Simulation summary

DFT (r2SCAN) gives C15 YRh2 a r2SCAN resistivity of a square wire of width 8 nm at 300 K, including any spin-orbit correction of 45.9 μΩ-cm, a Drude relaxation time at 300 K (r2SCAN, with any spin-orbit correction) of 14.5 fs, a phonon-limited electrical resistivity at 77 K from the Ziman formula of 4.20 μΩ-cm, an unscreened free-carrier plasma energy (r2SCAN meta-GGA, any SOC correction included) of 3.71 eV, a phonon-limited TCR at 300 K (r2SCAN, including any SOC correction) of 0.355 % per K and a maximum-to-minimum directional resistivity ratio from r2SCAN with any spin-orbit coupling correction of 1.00.